crystal	case	theory	remark	result
amorphous In-Ga-Zn-O (In:Ga:Zn = 4:1:1)	pristine	r2SCAN meta-GGA	such values missed their lab check; a learned potential made the glass	maximum mean magnitude of the ⁶⁷Zn nuclear quadrupole coupling constant C_Q over 7 quenched samples 30.5 MHz; 1σ quench-to-quench scatter of the mean absolute C_Q of ⁶⁷Zn (7 quenched samples) 4.1 MHz; average magnitude of the ⁷¹Ga quadrupole coupling constant C_Q, mean of 7 quenched samples 15.8 MHz; gallium-71 mean absolute C_Q (min of 7 quenched samples) 13.6 MHz; gallium-71 mean absolute C_Q (max of 7 quenched samples) 17.9 MHz; 1σ spread in mean magnitude of C_Q for ⁷¹Ga between 7 independently quenched samples 1.6 MHz
amorphous In-Ga-Zn-O (In:Ga:Zn = 2:3:1)	12 Zn atoms, undefected host, quenched structure no. 4	HSE06 on r2SCAN geometries	such values missed their lab check; a learned potential made the glass	average magnitude of the ⁶⁷Zn quadrupole coupling constant C_Q over all Zn atoms 21.6 MHz; mean absolute ⁶⁷Zn C_Q of the 9 ZnO4 sites 22.1 MHz; mean absolute ⁶⁷Zn C_Q of the 3 ZnO5 sites 20.2 MHz
a-Ga-Zn-O (cation ratio Ga:Zn = 2:1)	24 Zn atoms, undefected host, quenched structure no. 3	r2SCAN meta-GGA	such values missed their lab check; a learned potential made the glass	average magnitude of the ⁶⁷Zn quadrupole coupling constant C_Q over all Zn atoms 23.3 MHz; mean absolute ⁶⁷Zn C_Q of the 16 ZnO4 sites 23.9 MHz; mean absolute ⁶⁷Zn C_Q of the 5 ZnO5 sites 19.3 MHz
amorphous In-Ga-Zn-O (In:Ga:Zn = 1:2:1)	18 Zn atoms, undefected host, quenched structure no. 6	r2SCAN meta-GGA	such values missed their lab check; a learned potential made the glass	average magnitude of the ⁶⁷Zn quadrupole coupling constant C_Q over all Zn atoms 21.7 MHz; mean absolute ⁶⁷Zn C_Q of the 13 ZnO4 sites 24.1 MHz; mean absolute ⁶⁷Zn C_Q of the 5 ZnO5 sites 15.7 MHz
a-Ga-Zn-O (cation ratio Ga:Zn = 5:1)	12 Zn atoms, undefected host, quenched structure no. 3	HSE06 on r2SCAN geometries	such values missed their lab check; a learned potential made the glass	average magnitude of the ⁶⁷Zn quadrupole coupling constant C_Q over all Zn atoms 20.2 MHz; mean absolute ⁶⁷Zn C_Q of the 7 ZnO4 sites 19.8 MHz; mean absolute ⁶⁷Zn C_Q of the 4 ZnO5 sites 20.1 MHz
a-In-Zn-O (cation ratio In:Zn = 1:2)	48 Zn atoms, undefected host, quenched structure no. 6	HSE06 on r2SCAN geometries	such values missed their lab check; a learned potential made the glass	average magnitude of the ⁶⁷Zn quadrupole coupling constant C_Q over all Zn atoms 19.9 MHz; mean absolute ⁶⁷Zn C_Q of the 42 ZnO4 sites 20.5 MHz; mean absolute ⁶⁷Zn C_Q of the 6 ZnO5 sites 15.4 MHz